First-principles data

rev-vdW-DF2 gives the band of the torsion of OH bonded to Si (one mode per cell) at the reacting site after the step O-H* + HfCp2Cl2 → O-Hf(C5H5)2Cl* + HCl on Q³ α-cristobalite SiO2(101) surface (4.9 SiOH nm⁻²) (simulation cell of 1.6 nm²) (remark: not checked against measurements; the product may have lower forms; less sure, as it couples to atoms that were held) an IR intensity per cell from the dynamic dipole normal to the surface of 0.5 km/mol.